| compound | space group | functional | result | expt. |
|---|---|---|---|---|
| PbAl2TiO6 | Imm2 | PBE | ρ_calc 6.330 g/cm3; avg. NN distance rNN 1.939 Å; lattice constant a 5.508 Å; unit-cell parameter b 7.456 Å; cell length c 5.175 Å; Ti-site bond length averaged over the 5 nearest neighbours 1.994 Å | - |
| rutile TaO2 | - | PBE | ρ_calc 9.846 g/cm3; avg. NN distance rNN 2.023 Å; lattice constant a 4.993 Å; cell length c 2.881 Å; Ta-site bond length averaged over the 6 nearest neighbours 2.064 Å | density = 10 g/cm³ (tetragonal, 298 K), a = 4.71 Å (δ, tP6) |